Calculated properties

At the r2SCAN+rVV10 with HSE06 band edges level, Mn replacing Ge in rhombohedral GeTe (in the growth regime where the defect forms most readily) shows a ΔHf (EF = E_VBM + Eg/2) of 0.38 eV.
At the r2SCAN with HSE06 band edges level, a Cu-on-Nb antisite defect in CuNb3O8 (P2_1/c) (site 4e, (x, y, z) = (0.25, 0.75, 0.42), μ limit with the lowest defect E_form) (remark: further charges may be stable) shows a ΔHf (EF = E_VBM + Eg/2) of -0.66 eV.
At the r2SCAN with HSE06 band edges level, N replacing O in rhombohedral AlLaO3 (in the growth regime where the defect forms most readily) (remark: further charges may be stable) shows a ΔHf (EF = E_VBM + Eg/2) of 1.59 eV.
According to r2SCAN+rVV10 with HSE06 band edges, interstitial Al in InAlSb2 (I-42d) (in the growth that favours it most) has a ΔHf (EF = E_VBM + Eg/2) of 1.92 eV.
At the r2SCAN with HSE06 band edges level, Al replacing Zn in O5PdSr2Zn (Cmc2_1) (host decomposition products as atomic reservoirs) (remark: further charges may be stable) shows a ΔHf (EF = E_VBM + Eg/2) of -0.03 eV.
According to r2SCAN with HSE06 band edges, W replacing Sb in BiO6SbSn (P-31c) (in the growth regime where the defect forms most readily) (remark: further charges may be stable) has a ΔHf (EF = E_VBM + Eg/2) of 0.49 eV.
At the r2SCAN with HSE06 band edges level, Sb replacing Sn in F7SnY (P2_1/c) (in the growth regime where the defect forms most readily) shows a ΔHf (EF = E_VBM + Eg/2) of -0.35 eV.
According to r2SCAN with HSE06 band edges, K replacing Ba in Ba2Na2O2S4U (P-1) (in the growth regime where the defect forms most readily) (remark: further charges may be stable) has a ΔHf (EF = E_VBM + Eg/2) of 0.24 eV.
According to r2SCAN with HSE06 band edges, Co replacing Ga in Ba2GaInO5 (Imma) (in the growth regime where the defect forms most readily) has a ΔHf (EF = E_VBM + Eg/2) of 0.10 eV.
At the r2SCAN with HSE06 band edges level, W replacing Ta in fergusonite LuO4Ta (C2/c) (in the growth regime where the defect forms most readily) shows a ΔHf (EF = E_VBM + Eg/2) of -0.60 eV.
At the r2SCAN with HSE06 band edges level, Ba on Fr's site in Fr2ZrW3O12 (C2) (in the growth that favours it most) (remark: further charges may be stable) shows a ΔHf (EF = E_VBM + Eg/2) of -0.35 eV.
At the r2SCAN with HSE06 band edges level, S replacing N in N6Sc5Y (C2/m) (4i site, fractional coordinates 0.26, 0, 0.74, growth regime where this defect forms most readily) (remark: further charges may be stable) shows a ΔHf (EF = E_VBM + Eg/2) of 0.88 eV.
According to r2SCAN with HSE06 band edges, Gd replacing Li in Li8Nb2O9 (P-1) (2i site, fractional coordinates 0.29, 0.63, 0.05, growth regime where this defect forms most readily) (remark: further charges may be stable) has a ΔHf (EF = E_VBM + Eg/2) of -1.05 eV.
At the r2SCAN with HSE06 band edges level, Eu replacing Y in Ga4O15Sr6Y2 (C2) (in the growth regime where the defect forms most readily) shows a ΔHf (EF = E_VBM + Eg/2) of 0.11 eV.
According to r2SCAN with HSE06 band edges, Mn on Mg's site in CaMg3SiN4 (I41/a) (site 16f at 0.02 0.09 0.06, in the growth that favours it most) has a ΔHf (EF = E_VBM + Eg/2) of 0.53 eV.
At the r2SCAN with HSE06 band edges level, interstitial B in α-B (R-3m) (in the growth that favours it most) (remark: further charges may be stable) shows a ΔHf (EF = E_VBM + Eg/2) of 4.03 eV.